Computed values

[HSE06 hybrid DFT] rutile titanium dioxide in P4_2/mnm, Al(Ti)–Mg(Ti) center, charge 0, spin 1/2, about C1 symmetry, nucleus: Ti with 6 O at 1.79 to 2.23 Å, 2.23 Å from the atom with the most spin (remark: a lower, rearranged state exists): d-projected spin magnetization within the atom's PAW sphere = -0.004 electrons